We ran r2SCAN on ZrHf2SeS5 (Cm) (remark: doubtful) and found that its mean electron effective mass is 0.62 m_e.